Task: estimate the rev-vdW-DF2 result for HCOO* on O-precovered Mo(110), 10.7 O nm⁻² (in-plane cell area 1.12 nm²) (remark: this method missed its lab check on clean surfaces; the layer has a lower arrangement that the search missed).
Answer: formation energy (against H2O(g), CH4(g) and H2(g)) 0.23 eV and change in adsorption energy from the clean surface (positive if weaker) 0.38 eV

Q: What does r2SCAN give for the nitrogen-on-oxygen substitutional defect in amorphous indium-gallium-zinc oxide (In:Ga:Zn molar ratio of 2:2:1) (E$_F$ = E$_C$, μ = ½E(N$_2$) and ½E(O$_2$), site with original d(O–Ga) = 1.84 Å, d(O–Zn) = 2.02 Å, d(O–In) = 2.09 Å) (remark: a learned potential made the glass; not checked against measurements, and a related check on crystals missed; one site in one model)?
A: The formation energy (charge +1) is 5.37 eV and the formation energy (charge -1) is 4.44 eV.

Task: estimate the HSE06 result for O_i in a-InGaZnO$_4$ (quench rate 270 K/ps) (at a site where it rests at charge 0 as a peroxide ion, with O bonded to Zn at 2.02 Å, Ga at 2.06 Å, and O bonded to Ga at 1.98 Å, Zn at 2.03 Å, Fermi level at the conduction band minimum, against ½O2) (remark: a learned potential made the glass; not checked against measurements, and a related check on crystals missed; a single hole may be bound too weakly; one site in one model; includes a lasting rearrangement of the glass).
Answer: formation energy (charge -1) -0.55 eV

Task: estimate the RPBE//rev-vdW-DF2 result for adsorbed CHC(C)C(CH$_3$)CO on Ru(10$\bar{1}$5) (remark: the same calculation in rev-vdW-DF2 missed its lab check).
Answer: formation energy (against CH4(g), H2O(g) and H2(g)) 7.20 eV

Task: estimate the r2SCAN+rVV10//rev-vdW-DF2 result for BC adsorbed on Al-terminated RuAl(100) (remark: the same calculation in rev-vdW-DF2 missed its lab check).
Answer: formation energy (against BH3(g), CH4(g) and H2(g)) 2.07 eV

Q: What does HSE06 (relaxed in HSE06) give for the N dopant at the O site of amorphous In-Ga-O with cation ratio In:Ga = 3:1 (Fermi level at the conduction band edge, reference states ½N$_2$ and ½O$_2$, oxygen site with original nearest neighbors Ga (1.82 Å) and In (2.23, 2.24 Å)) (remark: a learned potential made the glass; not checked against measurements, and a related check on crystals missed; one site in one model)?
A: The formation energy (charge +1) is 4.90 eV, the formation energy (charge 0) is 4.47 eV and the formation energy (charge -1) is 3.89 eV.

Task: estimate the rev-vdW-DF2 result for adsorbed CH$_3$N on the Ni-terminated (100) surface of δ-Ni$_2$Si (axis convention b < a < c) (remark: this method missed its lab check).
Answer: formation energy (against CH4(g), NH3(g) and H2(g)) 0.83 eV

Task: estimate the RPBE//rev-vdW-DF2 result for atomic C adsorbed on Rh(111) precovered with 4.0 I per nm² (1.01 nm² cell) (remark: the same calculation in rev-vdW-DF2 missed its lab check on clean surfaces).
Answer: formation energy (against CH4(g) and H2(g)) 2.23 eV and change in adsorption energy from the clean surface (positive if weaker) 0.46 eV

Q: What does r2SCAN give for O_i in a-In$_2$O$_3$ (at a site where it rests at charge 0 as a peroxide ion, with O bonded to In at 2.15 Å, In at 2.40 Å, and O bonded to In at 2.20 Å, In at 2.23 Å, In at 2.26 Å, Fermi level at the conduction band minimum, against ½O2) (remark: a learned potential made the glass; not checked against measurements, and a related check on crystals missed; one site in one model)?
A: The formation energy (charge 0) is 0.91 eV and the formation energy (charge -2) is 0.08 eV.

Q: What does RPBE//rev-vdW-DF2 give for Mo(HCl)NCl2(ads) on β-Mo2N(001) (Mo/N-term.) (remark: the same calculation in rev-vdW-DF2 missed its lab check; a bond is so stretched that an adsorbate may be little more than its pieces)?
A: The formation energy (against Mo(s), HCl(g), NH3(g) and H2(g)) is -1.67 eV.

Q: What does HSE06 give for amorphous indium zinc oxide (In:Zn = 1:3) with self-trapped holes forming a peroxide defect of charge +2 (on atoms within a few Å of an O site at the top of the valence band, originally bonded to Zn at 1.98 Å, Zn at 1.98 Å, In at 2.07 Å, Zn at 2.14 Å, Fermi level at the conduction band minimum, against the perfect film) (remark: a learned potential made the glass; not checked against measurements, and a related check on crystals missed; one site in one model)?
A: The formation energy (charge +2) is 2.62 eV.

Task: estimate the optB88-vdW//rev-vdW-DF2 result for adsorbed HCO on Ir(211) (remark: the same calculation in rev-vdW-DF2 missed its lab check).
Answer: formation energy (against CH4(g), H2O(g) and H2(g)) 0.60 eV

Q: What does rev-vdW-DF2 give for adsorbed Cu(C$_2$H$_5$) on Cu(111) (remark: this method missed its lab check)?
A: The formation energy (against Cu(s), CH4(g) and H2(g)) is 2.10 eV.

Q: What does RPBE//rev-vdW-DF2 give for Ta(CH$_3$)Cl on the Si-terminated (10$\bar{1}$2) surface of TaSi$_2$ (remark: the same calculation in rev-vdW-DF2 missed its lab check)?
A: The formation energy (against Ta(s), CH4(g), HCl(g) and H2(g)) is -0.65 eV.

Task: estimate the rev-vdW-DF2 result for Ni(CH3C(O)CHC(CH2)O)(acac) adsorbed on Ni(111) (acac: acetylacetonate) (remark: this method missed its lab check).
Answer: formation energy (against Ni(s), CH4(g), H2O(g) and H2(g)) 9.21 eV

Task: estimate the r2SCAN+rVV10//rev-vdW-DF2 result for AlH(acac) adsorbed on Al/Rh-terminated RhAl(110) (acac: acetylacetonate) (remark: the same calculation in rev-vdW-DF2 missed its lab check).
Answer: formation energy (against Al(s), CH4(g), H2O(g) and H2(g)) 1.81 eV

Q: What does HISS give for the fluorine-on-oxygen substitutional defect in amorphous indium-gallium-zinc oxide (In:Ga:Zn molar ratio of 5:1:3) (parent site O, CN = 4: Ga 1.88 Å, In 2.16 Å, In 2.18 Å, In 2.23 Å, Fermi level: CBM, references: ½F$_2$, ½O$_2$) (remark: a learned potential made the glass; not checked against measurements; one site in one model; includes a lasting rearrangement of the glass)?
A: The formation energy (charge -1) is 0.49 eV.

Q: What does HSE06 give for the fluorine-on-oxygen substitutional defect in amorphous indium-gallium-zinc oxide (In:Ga:Zn molar ratio of 2:1:1) (Fermi level at the conduction band edge, reference states ½F$_2$ and ½O$_2$, oxygen site with original nearest neighbors Ga (1.87 Å) and In (2.05, 2.14 Å)) (remark: a learned potential made the glass; not checked against measurements; one site in one model; includes a lasting rearrangement of the glass)?
A: The formation energy (charge -1) is 0.43 eV.

Task: estimate the r2SCAN result for oxygen interstitial (O_i) in a-In-Ga-Zn-O with In:Ga:Zn = 1:2:1 (at a site where it rests at charge 0 as a peroxide ion, with O bonded to Zn at 2.04 Å, Zn at 2.04 Å, Zn at 2.05 Å, and O bonded to Ga at 2.01 Å, In at 2.20 Å, Fermi level at the conduction band minimum, against ½O2) (remark: a learned potential made the glass; not checked against measurements, and a related check on crystals missed; one site in one model; includes a lasting rearrangement of the glass).
Answer: formation energy (charge -2) -1.26 eV

Q: What does r2SCAN+rVV10//rev-vdW-DF2 give for SiICH$_3$ on the Si-terminated (110) surface of Mo$_5$Si$_3$ (remark: the same calculation in rev-vdW-DF2 missed its lab check)?
A: The formation energy (against CH4(g), SiH4(g), HI(g) and H2(g)) is -1.75 eV.

Q: What does DD-PBE0 give for chlorine interstitial (Cl_i) in a-In-Ga-Zn-O with In:Ga:Zn = 3:1:1 (mean over sites, Fermi level at the conduction band minimum, against ½Cl$_2$) (remark: a learned potential made the glass; not checked against measurements)?
A: The formation energy (charge -1) is -0.82 eV.

Task: estimate the r2SCAN result for interstitial F in amorphous In-Ga-Zn oxide (In:Ga:Zn = 1:4:1) (at a site where it rests at charge -1 as a fluoride ion, with F bonded to Ga at 2.02 Å, In at 2.11 Å, Fermi level at the conduction band minimum, against ½F2) (remark: a learned potential made the glass; not checked against measurements; one site in one model).
Answer: formation energy (charge -1) -3.48 eV

Task: estimate the optB88-vdW//rev-vdW-DF2 result for Al(acac) adsorbed on Al/Co-terminated CoAl(110) (acac: acetylacetonate) (remark: the same calculation in rev-vdW-DF2 missed its lab check).
Answer: formation energy (against Al(s), CH4(g), H2O(g) and H2(g)) 1.75 eV

Q: What does DD-PBE0 give for an O vacancy with one H inside, in amorphous InGaO (cation ratio In:Ga = 1:2) (site average, E$_F$ at the conduction-band edge, referenced to ½O$_2$ and ½H$_2$) (remark: a learned potential made the glass; not checked against measurements)?
A: The formation energy (charge +1) is 3.90 eV.